DFT results

Calculations on an adsorbed Bi 4-mer on clean rutile-type TiO2(110) (lowest heaped or upright form) with r2SCAN+rVV10 (remark: depends on the slab's thickness) yield a closest Bi···Bi contact within the cluster of 2.95 Å, a nearest-neighbor distance to a surface O atom of 3.06 Å, a net Bader charge of the cluster of 0.27 e, a sum of the Hirshfeld spin moments of the cluster atoms of 0.0 Bohr magnetons and an E_adh (vs. isolated cluster at its as-adsorbed geometry, positive if bound) of 1.04 eV.